HSE06+rVV10 on r2SCAN+rVV10 geometries run on one Sc atom on a perfect, vacancy-free 1T-TiS2 ML sheet (freestanding) (remark: the same calculation in r2SCAN+rVV10 missed its lab check) finished: Eb at the lowest-energy site, relative to the free atom (positive = bound) = 5.47 eV, transition-state energy relative to the isolated atom, for passage through the sheet = -3.02 eV
HSE06+rVV10 on r2SCAN+rVV10 geometries run on Cr adatom on porous free-standing graphene lacking one six-atom ring, the 6 dangling-bond edge atoms each capped by one F (remark: the same calculation in r2SCAN+rVV10 missed its lab check; a lower state that displaces an atom of the sheet isn't counted) finished: Eb at the lowest-energy site, relative to the free atom (positive = bound) = 0.32 eV, energy at the most stable site relative to an adatom on the pristine sheet = -0.07 eV